DFT results

compound & functional & remark & result \\
\hline
TiO$_2$(101) (I4$_1$/amd)/cubic LaAlO$_3$(110) stack & r2SCAN+rVV10 with HSE06 band edges & - & valence band offset of TiO$_2$ with respect to LaAlO$_3$ -0.221 eV; conduction band offset of TiO$_2$ with respect to LaAlO$_3$ -1.50 eV \\
orthorhombic SrRuO$_3$(100)/cubic K$_2$Te(110) contact & r2SCAN+rVV10 with HSE06 band edges & this method failed a lab check: a barrier's change between two metals on one substrate & n-type Schottky barrier 1.39 eV; p-type Schottky barrier 1.39 eV \\